formula	space group	system	method	remark	result
titanium niobium nitride (Ti5NbN6)	#164	hafnium incorporated on the niobium sublattice, site fraction 1/4	DFT (PBEsol)	-	electronic density of states near the Fermi level (within about 0.4 eV) 0.409 states/eV per atom
GeSi3	#156	neutral silicon vacancy (next to 1 Ge and 3 Si), -1.5% biaxial strain in the (0001) plane, 36-atom supercell	DFT (r2SCAN)	-	calculated energy gap between occupied and unoccupied states 0.000 eV
Cs3KBr4	Im-3m	-	DFT (r2SCAN)	-	mh* (harmonic average over directions) 1.853 m0
Ta2NbGe3Si3 (001)	#5	20.1 Å thick film	DFT (PBE)	-	calculated band gap 0.0 eV
intermetallic TiNbRuAl2 (110)	#107	8.7 Å thick film	DFT (r2SCAN)	-	electronic density of states near the Fermi level (within about 0.2 eV) 0.560 states/eV per atom
Sc4AlInN6	C2/m	-	DFT (PBEsol)	-	unit-cell parameter a 5.467 Å; b lattice parameter 9.368 Å; lattice parameter c 5.459 Å; mass density 5.113 g/cm^3; mean NN distance 2.162 Å; interaxial angle β in the conventional cell 109.6 °
B2 HfRu	Pm-3m	(110) surface, 6.8 Å film	revPBE	doubtful: it includes the strain energy of another functional's geometry	surface energy σ 2.2 J/m2
LaSi2NbO8	#119	-	DFT (PBE)	doubtful	mh* (harmonic average over directions) 1.357 m0
In3AlN3Sb	#25	neutral aluminum on the antimony site, pure-element reservoirs, 32-atom supercell	DFT (PBEsol)	-	defect formation energy 0.2 eV
Ni4P2SbAsS4	#1	-	revTPSS	doubtful: it includes the strain energy of another functional's geometry	Ni2PAsS2–Ni2PSbS2 mixing energy (P21 endmembers as reference) 6.232 meV atom⁻¹
iridium nickel silicide (IrNiSi2)	#26	-	DFT (PBE)	-	electronic density of states near the Fermi level (within about 0.2 eV) 0.338 states/eV per atom
In4S4TeSe	#1	-	PET-OMat-S (machine-learned potential)	-	polycrystalline transverse sound velocity 1.714 km/s; θD^el 196.3 K